Simulation summary

Formula	Case	Method	Remark	Quadrupole coupling eQVzz/h of ⁶⁹Ga [MHz]	Net spin on the atom (in its Voronoi cell) [electrons]
GaN	complex formed by a gallium vacancy defect and sulfur at the nitrogen position, charge +1, spin 3/2, about C3v symmetry, nucleus: Ga with 4 N at 1.94 to 1.98 Å, 4.95 Å from the atom with the most spin	r²SCAN on HSE06 geometries	the ground state is unsure	8.77	0.000